Computed values

Ni2PtAl3 (Cmmm) / r2SCAN meta-GGA / density of states within about 0.2 eV of the Fermi level 0.380 states/eV per atom
tetragonal Ba2IrRhAs2F2 (P-4m2) / rev-vdW-DF2 / density of states within about 0.2 eV of the Fermi level 0.523 states/eV per atom
tetragonal Zr3Co2Cu (P4/mmm) / DFT-LDA / density of states within about 0.2 eV of the Fermi level 0.987 states/eV per atom
rhombohedral CaCoNi2Ga4 (R-3m) / DFT (PBEsol) / density of states within about 0.2 eV of the Fermi level 0.546 states/eV per atom